{"compound": "vacancy-ordered double perovskite caesium hexachloroplatinate", "system": "uniaxial strain ∥ [110]: +1.6%", "method": "PET-MAD-S 1.6 (machine-learned potential)", "strain energy per atom [meV/atom]": 0.376, "tension-positive uniaxial stress [GPa]": 0.248}
{"compound": "orthorhombic Hf2TiN", "space_group": "Cmmm, no. 65", "method": "HSE12s", "computed bandgap [eV]": 0.00}
{"compound": "orthorhombic Ag3AlS4", "space_group": "Amm2, no. 38", "method": "PET-OMat-S (machine-learned potential)", "total-energy difference E − E(ordered I-42m) [meV/atom]": 13.15}
{"compound": "trigonal InSiTe3", "space_group": "P-31m, no. 162", "system": "+1.5% shear deformation between [11-20] and [1-100]", "method": "HSE03", "computed E_g^dir [eV]": 1.096, "median optical transition energy [eV]": 3.827}
{"compound": "rhombohedral Zr2Co3Ni", "space_group": "R-3m, no. 166", "system": "(10-10) biaxial strain, ε = +1.5%", "method": "optB88-vdW", "D(E) averaged from about 0.2 eV below to about 0.2 eV above E_F [states/eV per atom]": 1.282}
{"compound": "orthorhombic CuCrSnSe4", "space_group": "Imma, no. 74", "method": "r2SCAN", "D(E) averaged from about 0.4 eV below to about 0.4 eV above E_F [states/eV per atom]": 0.176, "DOS spin polarization near E_F [%]": 13.92, "highest spin magnetic moment among all atomic sites [μ_B]": 3.128}
{"compound": "Cd2HgZn2Te5", "space_group": "I-4m2", "method": "PBEsol", "θ_D from the mean sound velocity [K]": 173.6}
{"compound": "rhombohedral CsTcF6", "space_group": "R-3m, no. 166", "system": "(0001) biaxial strain, ε = -3%", "method": "PET-OMat-S (machine-learned potential)", "mean atomic volume [A^3/atom]": 19.2}